Simulation summary

Crystal, Space group, Case, Functional, Remark, Result
cadmium selenide (CdSe), "F-43m, #216", "shifted (110) APB, after sliding sideways from the ideal structure, repeated every 30 Å", DFT (r2SCAN), not checked against measurements, calculated band gap of the perfect crystal 1.046 eV
β-Si3N4(0001) with 6.0 NH2 and 6.0 NH per nm², -, "band of the antisymmetric N-H stretch of hydrogen-bonded NH2 bonded to Si (the lower in wavenumber of 2 such; 3 modes per cell) at the reacting site after the step N-MoF5* + NH3 → N-MoF4(NH2)* + HF (earlier: MoF6 binds at N-H and loses F as HF; one surface proton had also moved), 1.5 nm² cell", rev-vdW-DF2, such values missed their lab check in r2SCAN+rVV10; the product may have lower forms, intensity-weighted mean harmonic frequency 3459 cm⁻¹
gas-phase dissociative ionization e⁻ + Ir(thd)(CO) → Ir(thd) + CO⁺ + 2 e⁻, -, "thd: 2,2,6,6-tetramethyl-3,5-heptanedionato", r²SCAN-D4//ωB97X-D3(BJ), not checked against measurements, 0 K thermochemical threshold energy 17.28 eV
HCO on Mo/N-terminated β-Mo2N(001), -, -, rev-vdW-DF2, -, "d_min(C–Mo), adsorbate C to surface Mo 2.12 Å; d_min(O–Mo), adsorbate O to surface Mo 2.12 Å; internal C-H bond length of the adsorbate 1.11 Å; internal C-O bond length of the adsorbate 1.40 Å"